DFT results

an O vacancy with added 2 H near the interface of amorphous Al2O3 on amorphous InGaZn4O7, 1.9 Å into the amorphous Al2O3 from interface 1 by HISS (remark: one site in one model; the passivant doesn't stay bonded at the defect; its depth differs with its charge; the same calculation in HSE06 missed its lab check) → thermodynamic transition level ε(+4/+2) relative to the valence band maximum of amorphous InGaZn₄O₇ 2.94 eV
pair of neutral Sb and Au atoms in vacuum, energetically lowest electronic state obtained by scalar-relativistic r²SCAN → HOMO energy at 1.5 Å -5.43 eV, HOMO energy at 1.6 Å -5.30 eV, HOMO energy at 1.8 Å -5.19 eV, HOMO energy at 2 Å -5.21 eV, HOMO energy at 2.2 Å -5.30 eV, HOMO energy at 2.4 Å -5.42 eV